Calculated properties

formula; space group; theory; calculated band gap Eg [eV]
CdScAlSe3Te; #1; evGW0@r2SCAN; 3.1